crystal, symmetry, system, method, non-SOC HSE06 hole mass m_h along the lowest-mass direction [m_0], "m_h* (HSE06, no SOC, heaviest direction) [m_0]", "assured hole density-of-states effective mass (HSE06, without SOC) [m_0]", "valence-band N_v*K* (HSE06 hybrid functional, w/o SOC)", assured HSE06 complexity factor for holes without spin-orbit coupling, non-SOC HSE06 minimum direct energy separation between VB and VB−1 near the valence band top [eV]
GaNaTe2, "I4/mcm, #140", carriers: holes, hybrid DFT (HSE06), 0.42, 0.99, 1.44, 4.7, 4.7, 0.24
BaS3, "P-42_1m, #113", carriers: holes, hybrid DFT (HSE06), 1.39, 1.68, 2.38, 1.9, 1.9, 0.00
ullmannite-type IrSbS, -, carriers: holes, hybrid DFT (HSE06), 0.46, 0.46, 2.44, 12.4, 12.4, 0.14
orthorhombic Sr2Ge, Pnma, carriers: holes, hybrid DFT (HSE06), 0.24, 2.79, 1.34, 4.0, 4.0, 0.02